Calculated properties

Calculations on orthorhombic Fe3Co [Cmmm] with DFT (PBE) yield an average volume per atom of 11.5 Å³ per atom.

Calculations on tetragonal Fe2Co3Ni3 [P4mm] with DFT (PBEsol) yield an average volume per atom of 10.6 Å³ per atom.